DFT results

lanthanum rhodium phosphide (La2Rh6P) in Fm-3m by DFT-r2SCAN => bulk modulus 158 GPa
Gd2ICl5 in Pm by DFT-r2SCAN => bulk modulus 15 GPa
manganese indium nitride (Mn7InN2) in P4/mmm by r²SCAN+rVV10 => bulk modulus 113 GPa
HfTi2Tc in Immm by DFT-r2SCAN => bulk modulus 144 GPa
titanite-type CaAlTaO5 by DFT-r2SCAN => bulk modulus 121 GPa
calcium titanium oxide (CaTi5O11) in Pnma by DFT-r2SCAN => bulk modulus 178 GPa
PbGe2I6 in R-3m by r²SCAN+rVV10 => bulk modulus 17 GPa
Ta6Nb in R-3 by r²SCAN+rVV10 => bulk modulus 202 GPa